Calculated properties

bismuth-doped Hf0.5Zr0.5O2 in the polar Pca2_1 phase, Bi on 12.5% of cation sites with compensating V_O on 3.12% of O sites, unstressed, one Hf14Zr14Bi4O62 SQS, +P to −P along the lowest unconstrained path located, 32 f.u. switched; HSE06 on r²SCAN+rVV10 geometries (remark: not checked against measurements); barrier height for polarization switching 24.3 meV per formula unit
loss of one H atom from adsorbed HCO to the surface, forming CO* and H*, on Si-terminated NiSi2(111); RPBE//rev-vdW-DF2; activation energy (Ea) relative to the adsorbed reactant state 0.68 eV
gas-phase bond fission of PO2Br yielding PO2 + Br; ωB97M-V//ωB97X-D3(BJ) (remark: not checked against measurements); bond dissociation energy (BDE) at 0 K 2.76 eV
Al2O3 on (0001) GaN, O atom (bonded to 3 Al at 1.74 to 1.87 Å; 3.6 Å from the defect's centre; 2.9 Å into the amorphous Al2O3 from the interface at the Ga face (0001) of GaN) at an O vacancy (charge +2; 2.7 Å into the amorphous Al2O3 from the interface at the Ga face (0001) of GaN) in a stack; PBEsol ΔSCF on HSE06 geometries (remark: atoms' shifts narrowly missed their lab check; one small model of the interface; the glass has partly ordered; includes a wider rearrangement of the stack; atoms move off their sites); defect-induced shift in the O 1s binding energy of the same atom 1.10 eV; O 1s binding-energy shift excluding final-state screening, vs. the same atom with no defect 1.14 eV; final-state term of ΔEB(O 1s) relative to the same atom in the defect-free model -0.04 eV
YAG (yttrium aluminum garnet), Ga on the Al site (Ga_Al), 24d Wyckoff site, 4 O neighbors at an average of 1.77 Å, most favourable growth conditions, Δμ_Ga = -0.05 eV and Δμ_Al = -3.03 eV relative to the elemental phases; r²SCAN with HSE06 band edges (remark: not checked against measurements); formation energy at the VBM for charge state 0 0.00 eV; formation energy at the VBM for charge state -2 13.32 eV; formation energy (EF = Eg/2) 0.00 eV
amorphous InGaZnO4 (a-InGaZnO4), Zn atom (bonded to 4 O; 2.35 Å from the defect) at interstitial H (charge -1; as a hydroxyl; nearest metals Zn at 2.3 Å, Zn at 2.5 Å, Zn at 2.6 Å, In at 2.7 Å and Ga at 3.3 Å); r2SCAN meta-GGA (remark: such values missed their lab check; a learned potential made the glass; it may ionize in a larger cell; metals trap two of the electrons, and in HSE06 such forms are almost never as stable as charge +1); ⁶⁷Zn quadrupole coupling constant (C_Q) -15.3 MHz; electric-field-gradient (EFG) asymmetry η 0.76
HZO (space group Pc, no. 7), Cu on the Hf site (Cu_Hf), polar orthorhombic phase, Hf and Zr in alternate (001) planes, charge -1, spin 1, about C1 symmetry, nucleus: O with 2 Zr at 2.07 to 2.17 Å and 1 Hf at 2.15 Å, 2.44 Å from the atom with the most spin; DD-PBE0 on HSE06 geometries; ¹⁷O hyperfine coupling (Axx + Ayy + Azz)/3 -6.14 MHz; A_dip(¹⁷O) (A∥ = A_iso + 2A_dip) -3.91 MHz; e²qQ/h for ¹⁷O -1.69 MHz; net spin within the atom's Voronoi cell 0.044 electrons
Mo at the (10-13)[1-210] symmetric tilt grain boundary in hcp Ru, substituting for Ru, 2.25 solute atoms per nm²; LAK + Landauer transport (remark: the same calculation in r2SCAN missed its lab check on pure metals' clean boundaries; may not be converged); solute-induced increase in specific grain boundary resistance 0.052 fΩ m²; AR 0.370 fΩ m²; average probability of electron reflection 39.5 %; Landauer conductance per unit area 1.067 ×10¹⁵ S/m²
SiF2 adspecies on the Si termination of Mo5Si3(110); detailed balance with unit sticking on RPBE//rev-vdW-DF2 (remark: the same calculation in rev-vdW-DF2 missed its lab check on binding energies); log10 k_des(200 °C) in s⁻¹ -1.0; log10 k_des(300 °C) in s⁻¹ 2.1; log10 k_des(400 °C) in s⁻¹ 4.2
low-cristobalite SiO2(101) with 4.9 single silanol groups per square nanometre, reaction O-SiMe3* + O3 → O-SiMe2(CH2-OOOH)* (oxidant's insertion; following O-H* + SiMe3(NMe2) → O-SiMe3* + HNMe2; the grafted Si is bonded to one O of the surface), 1.63 nm² supercell; r²SCAN+rVV10 (remark: not checked against measurements); binding energy before reaction (negative if bound) -0.36 eV; overall reaction energy, from the separated reactants to the product -1.97 eV; reaction energy for the lowest-energy site found, from separated reactants to product -2.16 eV
adsorbed NbCl5 on β-Si3N4(0001) with surface densities of 6.0 nm⁻² NH2 and 6.0 nm⁻² NH, molecularly adsorbed at 0.67 per nm²; r²SCAN+rVV10; adsorbate charge state from Bader charge analysis (net charge, electron gain negative) -0.18 e; vacuum energy level shift on adsorption 1.11 eV
CuCl2 in its bulk form (space group C2/m), etch reaction CuCl2(s) + en(g) → CuCl2(en)(g) (en = ethylenediamine); HSE06-D3(BJ)//r²SCAN+rVV10 (remark: only r2SCAN+rVV10 has a lab check's verdict); ΔE_overall per atom removed 0.19 eV
the gas-phase dissociative electron attachment e⁻ + YI2(OH) → YI(OH)⁻ + I; PBE0-D3(BJ)//ωB97X-D3(BJ) (remark: not checked against measurements); thermodynamic energy threshold E_thr at 0 K 2.81 eV
the aqueous cleavage of the Si-C bond of Si(OH)2F-CH3 (a cluster model of a low-k organosilicate) by water, 3 further explicit waters, in pure water, direct path with no adduct; DLPNO-CCSD(T)/CBS//B3LYP-D4 plus ωB97M-V/SMD solvation (remark: this method missed its lab check); G_rel of the reactant complex (RC) at 25 °C, with the infinitely separated reactants set to zero 10.3 kJ mol⁻¹; Gibbs energy of the transition state relative to the separated reactants (Si-O forms, Si-C breaks and 3 H transfers, 25 °C) 197.8 kJ/mol; ΔG of the product complex vs. separated reactants (25 °C) -77.8 kJ mol⁻¹
amorphous In-Zn oxide (In:Zn = 1:3), In atom (bonded to 6 O; 3.83 Å from the defect) at an O vacancy holding two H (charge +2; as one H on metal and a hydroxyl; the missing O was bonded to 2 In and 2 Zn; nearest metals Zn at 1.8 Å, Zn at 2.3 Å, In at 2.5 Å, In at 2.6 Å and Zn at 2.8 Å); r2SCAN meta-GGA (remark: such values missed their lab check, which had only other elements; a learned potential made the glass); indium-115 quadrupolar coupling C_Q -80 MHz; electric-field-gradient (EFG) asymmetry η 0.83
oxygen vacancy in amorphous mixed In–Zn oxide, metal ratio In:Zn = 5:1, average of all samples; r2SCAN meta-GGA (remark: a learned potential made the glass; not checked against measurements; the RPA puts such levels lower in energy; some of its traps are shallow in r2SCAN, and may ionise in a larger cell); EC − ε(+2/0) with each charge state at its lowest-energy site -0.80 eV